Calculated properties

HSE06 on r²SCAN+rVV10 geometries predicts that tetragonal (P42/nmc) HfO2 with Sr on 6.25% of the cation sites and compensating vacancies on 3.12% of the O sites (clamped to the polar phase's (111) plane at 0% biaxial strain, in its own lowest orientation, one quasi-random Hf30Sr2O62 cell) (remark: not checked against measurements; the tetragonal cell is distorted, and is tetragonal only on average) has a highest filled level relative to the polar Pca21 film's (aligned at the anions) of -0.05 eV and a lowest empty level relative to the polar Pca21 film's (aligned at the anions) of 0.64 eV. HSE06 gives the complex formed by Ge substituting for Zr and a F interstitial in monoclinic zirconium(IV) oxide [P2_1/c] (charge 0, spin 1/2, about C1 symmetry, nucleus: O with 3 Zr at 2.06 to 2.14 Å, 2.49 Å from the atom with the most spin) (remark: a lower, rearranged state exists) a net p spin on the atom (in its PAW sphere) of 0.030 electrons. rev-vdW-DF2 gives an ordered monolayer of the alcohol C10H5F17O (R-OH → RO* + ½ H2, R = 1H,1H,2H,2H-perfluorodecyl) on clean gold (111) surface (2.75 molecules per nm², 1 per cell) (remark: this kind of calculation missed its lab check; such changes were mostly too negative; without the herringbone reconstruction) a change in work function on coating of 0.56 eV. LC-ωPBE-D3(BJ)/SMD//B3LYP-D4 gives the aqueous HF + HCl etch step that breaks the Si-N bond of the SiCN model cluster Si(CH2SiH3)(OH)2-NHSiH3 (3 further explicit waters, etchant at 1 mol/L, its parts already together, associative path) (remark: this method missed its lab check) a Gibbs energy of the reactant complex relative to the separated reactants (25 °C) of 2.1 kJ/mol, a Gibbs energy of the first transition state relative to the separated reactants (Si-F forms, 25 °C) of 27.3 kJ/mol, a Gibbs energy of the intermediate relative to the separated reactants (adduct, 25 °C) of -9.6 kJ/mol, a Gibbs energy of the second transition state relative to the separated reactants (Si-N breaks, 25 °C) of -2.6 kJ/mol and a Gibbs energy of the product complex relative to the separated reactants (25 °C) of -70.8 kJ/mol. optB88-vdW//rev-vdW-DF2 gives MoO2Br2(a) → MoOBr2(a) + O(a) on Si-terminated Mo3Si(110) predosed to a coverage of 17.7 Mo atoms/nm² (1.35 nm² cell) (remark: the same calculation in rev-vdW-DF2 missed its lab check on clean surfaces' barriers; it may split as it lands; the barrier may be too high, as the path starts above the reactants' lowest state) an activation barrier from the adsorbed reactant of 0.46 eV. rev-vdW-DF2 gives N(CH3)2 loss from Al(CH2CHCH2)(N(CH3)2)* to give Al(CH2CHCH2)* + N(CH3)2* on Ni2Al3(10-11) (Al-terminated) a Al-N distance in the transition state (breaking bond) of 2.92 Å, a magnitude of the transition state's imaginary frequency (rigid slab) of 154 cm-1 and a zero-point correction to the forward barrier of -0.05 eV. rev-vdW-DF2//r²SCAN+rVV10 predicts that the reaction CH3* + H* → CH4(g) (recombinative desorption) at two neighbouring top atoms (C-CH3 and C-H) on otherwise H-covered diamond(111) (0.88 nm² cell) (remark: not checked against measurements; a structure isn't fully relaxed) has a reaction energy (to the adsorbed products, before desorption) of 3.22 eV and a desorption energy of the gaseous product of 0.14 eV. HISS predicts that Cr on B's site in cubic BAs [F-43m] (net spin 2 μB at charge +1 and 3 μB at charge 0) (remark: may be a broken-symmetry spin state) has a mass-weighted displacement ΔQ between the charge states (+1/0) of 2.64 amu^½ Å and a largest displacement of an atom between the charge states (+1/0) of 0.19 Å. r2SCAN gives Ga on Sb's site next to interstitial H in zinc-blende GaSb [F-43m] (charge -1, Cs but nearly C3v symmetry, local vibrational mode: the 3rd highest of 5, a bend or wag of H across its bonds to Ga and Ga) (remark: less sure, as it changed much with one k-point) a harmonic wavenumber of 286 cm-1. DD-r²SCAN predicts that the complex formed by Si substituting for Hf and Ta substituting for Hf in monoclinic hafnium(IV) oxide [P2_1/c] (in its lowest form at each charge) (remark: not checked against measurements) has a relaxation volume (charge +1, Fermi level at the valence band top) of -5.0 Å³, a relaxation volume (charge +1, Fermi level at the conduction band bottom) of -3.8 Å³, a slope of the formation energy with tensile biaxial strain in the (001) plane (charge +1, Fermi level at the valence band top) of 170 meV/% and a slope of the formation energy with tensile strain under uniaxial stress along [100] (charge +1, Fermi level at the valence band top) of 30 meV/%. PBEsol gives Mo (bcc) sigma-5 (210)[001] symmetric tilt boundary containing Au (one solute atom per 0.89 nm²) (remark: only its sign in r2SCAN was checked against measurements) a Rice-Wang change in the work of separation per solute atom (negative if embrittling) (solute left where the cleavage finds it) of -0.27 eV. r2SCAN predicts that vacancy-assisted Sb migration in metallic silver [Fm-3m] (on Ag's site, paired with a vacancy of Ag) has a Bader charge of Sb (in the lowest state) of 0.04 e, a magnetic moment of Sb (in the lowest state) of 0 μB, a relaxation volume (in the lowest state) of 1.7 Å³ and a shortest Sb-Ag distance (in the lowest state) of 2.89 Å. BEEF-vdW on rescaled rev-vdW-DF2 geometries gives substitutional Zn at a top-layer Ru site of Al/Ru-terminated RuAl(110) (remark: the same calculation in rev-vdW-DF2 missed its lab check on pure metals) a substitution energy (Zn taken from solid Zn, Ru returned to solid Ru) of -0.50 eV and a segregation energy (from the like site 4.2 Å deep, negative if this site is favored) of -1.11 eV. r2SCAN gives monoclinic (P21/c) Hf0.5Zr0.5O2 with Y on 12.5% of the cation sites and F on 6.25% of the anion sites (stress-free, one quasi-random Hf14Zr14Y4O60F4 cell) (remark: not checked against measurements) a calculated band gap (counting any defect levels) of 4.48 eV. DD-r²SCAN predicts that the complex formed by a substitutional Ge dopant and a substitutional Se dopant in elemental silicon (net spin 0 μB at charge +2 and 1 μB at charge +1) (remark: such values missed their lab check) has a vertical emission energy if radiative (electron capture at charge +2) of 0.63 eV, a vertical photoionization energy (electron release from charge +1) of 0.69 eV, a vertical emission energy if radiative (hole capture at charge +1) of 0.46 eV and a vertical photoionization energy (hole release from charge +2) of 0.52 eV. PBEsol on HSE06 geometries predicts that the complex formed by C substituting for O and Ti substituting for Ga in β-gallium sesquioxide [C2/m] (charge 0, spin 1/2, on the Ga site with 6 O at a mean 2.00 Å and the O site with 3 Ga at a mean 1.87 Å, about Cs symmetry, nucleus: O with 2 Ga at 1.85 to 2.00 Å and 1 Ti at 1.92 Å, 2.89 Å from the atom with the most spin, mean of 2 alike) (remark: this charge is never the stable one; the sign means little, as η is near 1) has a quadrupole coupling eQVzz/h of ¹⁷O of 3.51 MHz. PBEsol gives zirconium(III) nitride [Fm-3m] (in uniaxial strain normal to (111), lateral lattice held) a true tensile stress (at 1.2% tensile strain) of 5.10 GPa, a true tensile stress (at 3% tensile strain) of 12.3 GPa, a true tensile stress (at 6% tensile strain) of 23.2 GPa, a true tensile stress (at 9% tensile strain) of 33.0 GPa, a true tensile stress (at 12% tensile strain) of 41.6 GPa and a true tensile stress (at 15% tensile strain) of 49.2 GPa. rev-vdW-DF2 gives a single Zr atom adsorbed on clean MgO(100) (remark: the same calculation in r2SCAN+rVV10 missed its lab check on metal adatoms; functionals disagree on its spin) an adsorption energy from the free atom (negative if bound) of -2.059 eV. LC-ωPBE-D3(BJ)/SMD//B3LYP-D4 predicts that the aqueous Si–Ge oxidation reaction between H2O2 and the Si(GeH3)(OH)2–GeH3 molecular cluster model of SiGe (1 further explicit water, etchant at 1 mol/L, multistep oxidation) (remark: this method missed its lab check; ωB97M-V's barriers for Ge and SiGe are far above those from measured etch rates) has a Gibbs energy barrier at 25 °C (largest rise from the reactants or any minimum reached first) of 116.5 kJ/mol and a log10 of the Eyring rate per bond in s⁻¹ (25 °C, 1 mol/L of etchant) of -7.6. PBEsol predicts that boundary diffusion of Ir in hcp Ru along the (10-11)[1-210] symmetric tilt boundary (remark: the same calculation in r2SCAN missed its lab check) has an activation energy including any defect formation (along [1-210]) of 4.08 eV, an activation energy including any defect formation (along [10-1-2]) of 4.87 eV, an activation energy in the easiest direction minus the bulk's of -1.62 eV and an activation energy in the easiest direction minus the bulk's, plus the segregation energy of -1.63 eV. r2SCAN gives one additional F atom incorporated in an amorphous Ru72B28 matrix (in one cell, at the highest saddle of the easiest endless path, with nearby atoms Ru 2.05, B 2.18, Ru 2.23, Ru 2.26, Ru 2.27, Ru 2.48 Å away) (remark: a learned potential made the glass) a Bader charge of F of -0.71 e, a rough partial volume of F of 9.9 Å³ and a largest displacement of a host atom (one of B) of 0.69 Å. r2SCAN predicts that the complex formed by a Sn monovacancy and a H interstitial in α-tin(II) oxide (charge -1, C1 but nearly Cs symmetry, atom: the defect's H, with 1 O as neighbours) has a distance H···O (to the nearest acceptor that the O-H faces) of 2.35 Å, a distance O···O (to the nearest acceptor that the O-H faces) of 2.76 Å and an angle O-H···O (to the nearest acceptor that the O-H faces) of 104 degrees. binary-encounter-Bethe (BEB) theory on G0W0 levels//ωB97X-D3(BJ) predicts that gaseous BCl2(OPh) (name: dichloro(phenoxy)borane) (remark: not checked against measurements) has a total electron-impact ionization cross section at 70 eV of 23.0 Å², a total electron-impact ionization cross section at 100 eV of 22.4 Å², a total electron-impact ionization cross section at 200 eV of 17.8 Å², a total electron-impact ionization cross section at 500 eV of 10.4 Å² and a total electron-impact ionization cross section at 1000 eV of 6.30 Å². r²SCAN+rVV10 on r²SCAN geometries gives an additional manganese atom in the amorphous Si3N4 matrix (charge +1, Fermi level at mid-gap, mean over cells' lowest sites) (remark: not checked against measurements; a learned potential made the glass; the guest binds to a flaw of the glass in some cells) a solution energy (against bulk Mn) of 0.25 eV and a solution energy (against a free Mn atom) of -3.20 eV.